{"formula": "manganese(II) aluminate spinel", "sg": "Fd-3m", "xc": "r²SCAN+U+rVV10", "magnetization M [μ_B/atom]": 0.00}
{"formula": "Y3O3(OH)Se", "sg": "R-3m", "xc": "optB86b-vdW", "magnetization M [μ_B/atom]": 0.00}
{"formula": "CsLiAl2Te2Se2", "sg": "C2/m", "xc": "r²SCAN+rVV10", "magnetization M [μ_B/atom]": 0.00}
{"formula": "Tl2Zr8N7", "sg": "P-3m1", "xc": "r²SCAN+rVV10", "magnetization M [μ_B/atom]": 0.00}
{"formula": "Zr5CuZn3", "sg": "I4mm", "xc": "DFT (r2SCAN)", "magnetization M [μ_B/atom]": 0.00}
{"formula": "Mg2OsSi", "sg": "P6_3/mmc", "xc": "DFT (r2SCAN)", "magnetization M [μ_B/atom]": 0.00}
{"formula": "Sm3Re2O9", "sg": "P-1", "xc": "DFT (r2SCAN)", "remark": "4f moments left out", "magnetization M [μ_B/atom]": 0.00}
{"formula": "Hf5Sb4", "sg": "P6_3/mcm", "xc": "DFT (r2SCAN)", "magnetization M [μ_B/atom]": 0.00}
{"formula": "ScPt5Te2", "sg": "I4/mmm", "xc": "DFT (r2SCAN)", "magnetization M [μ_B/atom]": 0.00}
{"formula": "Ca15Ti15Ru2O48", "sg": "P1", "xc": "DFT (r2SCAN)", "magnetization M [μ_B/atom]": 0.00}
{"formula": "In3GaO6", "sg": "Ia-3", "xc": "DFT (r2SCAN)", "magnetization M [μ_B/atom]": 0.00}
{"formula": "CsNb30C15O6", "sg": "P-31m", "xc": "DFT (r2SCAN)", "magnetization M [μ_B/atom]": 0.00}
{"formula": "sanbornite (barium disilicate)", "xc": "r²SCAN+rVV10", "magnetization M [μ_B/atom]": 0.00}
{"formula": "Zr7W2Ge2C8", "sg": "P6_3/mmc", "xc": "DFT (r2SCAN)", "magnetization M [μ_B/atom]": 0.00}
{"formula": "hessite (disilver telluride)", "xc": "r²SCAN+rVV10", "magnetization M [μ_B/atom]": 0.00}
{"formula": "Ac2PS", "sg": "R-3m", "xc": "DFT (r2SCAN)", "magnetization M [μ_B/atom]": 0.00}
{"formula": "ZnGaAlGeN4", "sg": "I-4", "xc": "hybrid DFT (HSE06)", "magnetization M [μ_B/atom]": 0.00}
{"formula": "lead disulfide", "sg": "P-3m1", "xc": "r²SCAN+rVV10", "magnetization M [μ_B/atom]": 0.00}
{"formula": "Cs3AgTe", "sg": "Pnma", "xc": "r²SCAN+rVV10", "magnetization M [μ_B/atom]": 0.00}
{"formula": "Li2SrO2", "sg": "Pnma", "xc": "DFT (r2SCAN)", "magnetization M [μ_B/atom]": 0.00}
{"formula": "BaLaGe2", "sg": "Pmmn", "xc": "DFT (r2SCAN)", "magnetization M [μ_B/atom]": 0.12}
{"formula": "ScTi3Ni12", "sg": "Im-3m", "xc": "DFT (r2SCAN)", "magnetization M [μ_B/atom]": 0.00}
{"formula": "Ni2SnSb", "sg": "Pmma", "xc": "r²SCAN+rVV10", "magnetization M [μ_B/atom]": 0.00}
{"formula": "Cr2CoB2", "sg": "Immm", "xc": "DFT (r2SCAN)", "magnetization M [μ_B/atom]": 0.00}